Simulation summary

compound	system	method	remark	result
Ag monomer on Cu(111)	-	r2SCAN+rVV10	-	distance to the nearest Cu atom (at the easiest hop's saddle) 2.48 Å; height above the clean surface's outermost atom (at the easiest hop's saddle) 2.04 Å; Bader charge (at the easiest hop's saddle) 0.03 e; magnitude of its Hirshfeld spin moment (at the easiest hop's saddle) 0.00 μB
gas-phase reaction Si(CH3)3(OCH3) + SiH3OH → Si(CH3)3(OSiH3) + CH3OH	second reactant: a molecular model of a lone silanol, in its smallest model; surface modeled: silica	transition-state theory with Eckart tunneling on r2SCAN-D4//ωB97X-D3(BJ)	not checked against measurements	log10 of the rate constant in cm³ molecule⁻¹ s⁻¹ (100 °C, high-pressure limit) -29.4; log10 of the rate constant in cm³ molecule⁻¹ s⁻¹ (200 °C, high-pressure limit) -26.5; log10 of the rate constant in cm³ molecule⁻¹ s⁻¹ (300 °C, high-pressure limit) -24.6; log10 of the rate constant in cm³ molecule⁻¹ s⁻¹ (400 °C, high-pressure limit) -23.2
amorphous Al2O3 with 7.2 OH per nm²	reaction O-[C3H9Si]* + MoO2Cl2 → O-MoOCl2(O[C3H9Si])* at a full inhibitor layer of (dimethylamino)trimethylsilane (bound by SiMe3(NMe2) + H* → SiC3H9* + C2H7N; 2.7 per nm²), less one molecule per cell,, 1.11 nm² cell	rev-vdW-DF2//r2SCAN+rVV10	not checked against measurements; from a constrained structure, not a true saddle; one patch of a glass that a learned potential made; the slab has a lower form	transition-state energy (relative to the separated reactants) 0.36 eV; activation barrier (from the adsorbed state) 1.61 eV
normal spinel magnesium aluminate	As_{O} center	DFT-r2SCAN	-	distance from the As atom to its nearest neighbour, Al (charge -1) 2.27 Å; displacement of the As atom from the lattice site (charge -1) 0.45 Å